| Crystal | Case | Theory | Remark | Gibbs energy barrier ΔG‡ from separated reactants, Ge-Ge and O-O rupture with 2 Ge-O bonds formed, 25 °C [kJ/mol] |
|---|---|---|---|---|
| the aqueous oxidation of the Ge-Ge bond of Ge(GeH3)3-GeH3 (a cluster model of germanium) by H2O2 with HCl | 3 further explicit waters, etchant at 1 mol/L, its parts already together, one-step oxidation | ωB97M-V/SMD//B3LYP-D4 | this method missed its lab check; probably too high, as this functional overestimates saddles with a long O-O bond | 145.5 |